DFT results

Task: estimate the HISS result for Mg on Hf's site in HfO2 in Pca21 (net spin 1 μB at charge -1 and 0 μB at charge -2) (remark: one charge is never the lowest (negative U); such values missed their lab check).
Answer: relaxation energy (charge -1, from the geometry of charge -2) 1.50 eV, Huang Rhys factor (charge -1, from the geometry of charge -2) 43, effective phonon energy (charge -1, along the -1/-2 configuration coordinate) 31 meV, relaxation energy (charge -2, from the geometry of charge -1) 1.56 eV, Huang Rhys factor (charge -2, from the geometry of charge -1) 40 and effective phonon energy (charge -2, along the -1/-2 configuration coordinate) 34 meV